Calculated properties

RuTe8Cl2 (C2/c) by r²SCAN+rVV10 -> mean Bader basin volume (Ru) 17.8 Å³, mean Bader basin volume (Te) 31.1 Å³, mean Bader basin volume (Cl) 29.1 Å³
Nb2YB6 (P6/mmm) by r²SCAN -> resistivity times mean free path along worst axis 11.8 ×10⁻¹⁶ Ω m²